| Formula | Space group | Case | Theory | Remark | Result |
|---|---|---|---|---|---|
| Pt2Ni3 | C2/m | (100) surface, 7.5 Å film | PBEsol | - | average DOS within approximately ±0.2 eV of the Fermi level 1.719 states/eV per atom; spin polarisation in the vicinity of the Fermi level -72.86 %; maximum site-projected spin moment 0.856 μB |
| trigonal PdTeSe | P3m1 | (11-20) facet, 9.9 Å slab | PBE | - | average DOS within approximately ±0.2 eV of the Fermi level 0.291 states/eV per atom |
| trigonal PtNi2CuAl6 | P3m1 | - | r2SCAN | - | average DOS within approximately ±0.2 eV of the Fermi level 0.202 states/eV per atom |
| hexagonal AgAl | P-6m2 | (11-20) facet, 7.3 Å slab | revPBE+D3(BJ) | doubtful | average DOS within approximately ±0.2 eV of the Fermi level 0.286 states/eV per atom |
| eta-AuSn4 | Ccce | (001) facet, 6.7 Å slab | PBE | doubtful | average DOS within approximately ±0.2 eV of the Fermi level 0.562 states/eV per atom |
| B2 RhAl | Pm-3m | - | PBEsol | - | average DOS within approximately ±0.2 eV of the Fermi level 0.293 states/eV per atom; mean carrier speed at the Fermi energy 5.414 10⁵ m/s |
| TaMoC2 | Imm2 | (100) surface, 4.4 Å film | PBEsol | - | average DOS within approximately ±0.2 eV of the Fermi level 0.704 states/eV per atom |
| orthorhombic TiMo | Cmmm | (100) facet, 7.9 Å slab | LDA | - | average DOS within approximately ±0.2 eV of the Fermi level 1.292 states/eV per atom |
| hexagonal Mg5In | P-62m | (10-10) facet, 4.8 Å slab | revPBE | doubtful | average DOS within approximately ±0.2 eV of the Fermi level 0.620 states/eV per atom |
| trigonal MnPdTe2 | P-3m1 | (11-20) facet, 4.1 Å slab | PBEsol | - | average DOS within approximately ±0.2 eV of the Fermi level 0.645 states/eV per atom; spin polarisation in the vicinity of the Fermi level 68.75 %; maximum site-projected spin moment 3.425 μB |
| TaW2Mo | Cmm2 | - | r2SCAN | - | average DOS within approximately ±0.2 eV of the Fermi level 0.362 states/eV per atom; mean carrier speed at the Fermi energy 7.625 10⁵ m/s |
| trigonal RhPd2 | P-3m1 | - | r2SCAN | - | average DOS within approximately ±0.2 eV of the Fermi level 1.879 states/eV per atom; mean carrier speed at the Fermi energy 2.943 10⁵ m/s |
| FeB-type TiB | - | (001) facet, 4.5 Å slab | LDA | - | average DOS within approximately ±0.2 eV of the Fermi level 1.023 states/eV per atom |
| B33 ZrNi | Cmcm | (010) surface, 14.8 Å film | PBEsol | - | average DOS within approximately ±0.2 eV of the Fermi level 0.886 states/eV per atom |
| MoB2 | - | (11-20) surface slab, ~11 Å thick, outermost Mo replaced by W | r2SCAN | - | average DOS within approximately ±0.2 eV of the Fermi level 0.447 states/eV per atom |
| β-MnB | - | - | vdW-DF-C09 | - | average DOS within approximately ±0.2 eV of the Fermi level 0.658 states/eV per atom; spin polarisation in the vicinity of the Fermi level 28.63 %; maximum site-projected spin moment 1.653 μB |
| orthorhombic ordered Ta0.5Nb0.5As0.5P0.5 | Imm2 | (010) facet, 6.8 Å slab | PBEsol | - | average DOS within approximately ±0.2 eV of the Fermi level 0.595 states/eV per atom |
| Co4Cu | Immm | (001) surface, 12.2 Å film | r2SCAN | - | average DOS within approximately ±0.2 eV of the Fermi level 0.812 states/eV per atom; spin polarisation in the vicinity of the Fermi level -62.69 %; maximum site-projected spin moment 1.934 μB |
| cubic Cu3Ni | Pm-3m | (111) facet, 8.2 Å slab | PBEsol | - | average DOS within approximately ±0.2 eV of the Fermi level 0.503 states/eV per atom |
| orthorhombic TiSi | Cmmm | (010) facet, 8.2 Å slab | PBEsol | - | average DOS within approximately ±0.2 eV of the Fermi level 0.881 states/eV per atom |
| trigonal TiTaNbC3 | P3m1 | (11-20) facet, 9.3 Å slab | r2SCAN | - | average DOS within approximately ±0.2 eV of the Fermi level 0.358 states/eV per atom |
| monoclinic CoNiGeSi | P21/m | (010) facet, 8.1 Å slab | PBE | - | average DOS within approximately ±0.2 eV of the Fermi level 0.578 states/eV per atom |
| rhombohedral Ta2BP | R-3m | (11-20) facet, 6.7 Å slab | r²SCAN+rVV10 | - | average DOS within approximately ±0.2 eV of the Fermi level 0.463 states/eV per atom |
| tetragonal Sc3Pb | I4/mmm | - | PBE | - | average DOS within approximately ±0.2 eV of the Fermi level 1.398 states/eV per atom; mean carrier speed at the Fermi energy 1.772 10⁵ m/s |